Computed values

Within DFT-PBE, PbZn5Se6 (space group P3m1) is found to have a harmonic mean of the directional hole effective masses of 0.422 m_0.
Within PET-OMat-S (machine-learned potential), TaNbCN (space group P-6) is found to have a cell volume per atom of 12.0 Å3/atom.
Fe2CoPt (space group Pmmm) was studied in DFT-PBEsol, where its D(EF) equals 1.032 states/eV per atom, its mean Fermi velocity ⟨vF⟩ equals 3.089 10⁵ m/s, its spin polarization near EF equals -54.59 % and its largest local magnetic moment (spin contribution) equals 2.634 μ_B.
Within DFT-r2SCAN, lithium fluoride is found to have a length of lattice vector a of 3.979 Å, a crystallographic density Dx of 2.735 g/cc, an average nearest-neighbour interatomic distance of 1.989 Å and a minimum distance from Li to any other atom of 1.989 Å. Experimentally, it has a = 4.028 Å (single crystal, from 2d of (200)) and a density of 2.63 g/cm³ (given as specific gravity).
Within r²SCAN+D3(BJ), AlBNP (space group P-6m2) (+3% uniaxial strain along [11-20], other dimensions held) is found to have a theoretical band gap of 0.32 eV.
Within DFT-PBE, Zr3Fe3SnSi5 (zirconium iron tin silicide) (space group Immm) is found to have a cell volume per atom of 15.0 Å3/atom.
Zr2Nb3N5 (zirconium niobium nitride) (space group R-3m) was studied in MACE-MPA-0 (machine-learned potential), where its cell volume per atom equals 11.5 Å3/atom.
intermetallic MgAg (space group P3m1) was studied in SevenNet-0 (machine-learned potential), where its elastic stiffness c44 equals 19.38 GPa, its Poisson's ratio (Hill) equals 0.358, its speed of sound (longitudinal, polycrystalline) equals 3.738 km s⁻¹, its vt (polycrystal) equals 1.757 km s⁻¹ and its elastic-constant Debye temperature TD equals 219.0 K.
ordered Ga0.75Al0.25P (space group Cm) was studied in DFT (LDA), where its average distance from the P site to its 4 nearest neighbors equals 2.338 Å.
CuHFCl (space group R3m) ((0001)-plane biaxial strain: +2%) was studied in r²SCAN+D4 (remark: doubtful), where its harmonic mean of the directional hole effective masses equals 0.966 m_0.
Al3PAs2 (space group P3m1) was studied in DFT (LDA), where its harmonic mean of the directional hole effective masses equals 0.261 m_0.
ordered InCl0.5I0.5 (space group Amm2) was studied in GW (G₀W₀@PBEsol), where its theoretical minimum vertical band gap equals 1.964 eV.
ordered Sn0.25Si0.75O2 (space group P-4m2) was studied in LAK (remark: doubtful: it includes the strain energy of another functional's geometry), where its formation energy from the elements equals -2.62 eV per atom.
A two-dimensional crystal of CrAsSe4 (+1.5% equibiaxial in-plane strain) was studied in DFT (LDA), where its DOS within ~0.2 eV of EF equals 0.562 states/eV per atom, its spin polarization near EF equals 32.92 % and its largest local magnetic moment (spin contribution) equals 2.054 μ_B.
Ca2MnVO6 (calcium manganese vanadium oxide) (space group P4/mmm) was studied in SevenNet-0 (machine-learned potential), where its bulk modulus K equals 133 GPa.
intermetallic MgTaSc2 (space group Pmm2) (under 8 GPa) was studied in DFT-PBEsol, where its length of lattice vector a equals 2.918 Å, its b lattice parameter equals 4.761 Å, its c-axis lattice parameter equals 5.468 Å, its crystallographic density Dx equals 6.453 g/cc, its average nearest-neighbour interatomic distance equals 2.913 Å and its average distance from the Ta site to its 12 nearest neighbors equals 2.986 Å.